DFT results

wurtzite beryllium monoxide (space group P6_3mc, no. 186), defect pair of a vacancy on the O sublattice and an interstitial H atom, charge -1, atom: Be with 1 H at 1.36 Å and 3 O at 1.70 to 1.81 Å, 1.4 Å from the defect; r²SCAN ΔSCF (remark: such values missed their lab check, which had only other elements; functionals differ on Be's initial-state shifts); initial-state part of the Be 1s shift (relative to the perfect crystal): -0.55 eV; final-state (screening) part of the Be 1s shift (relative to the perfect crystal): -0.86 eV
β-Ga2O3 (space group C2/m), Be on Ga's site next to Ge on Ga's site, charge 0, on the Ga site with 4 O at 1.84 to 1.87 Å, atom: Be with 4 O at 1.64 to 1.78 Å, part of the defect; r²SCAN ΔSCF (remark: such values missed their lab check, which had only other elements; functionals differ on Be's initial-state shifts); initial-state part of the Be 1s shift (relative to Be on Ga's site at charge -1): 0.59 eV; final-state (screening) part of the Be 1s shift (relative to Be on Ga's site at charge -1): -0.02 eV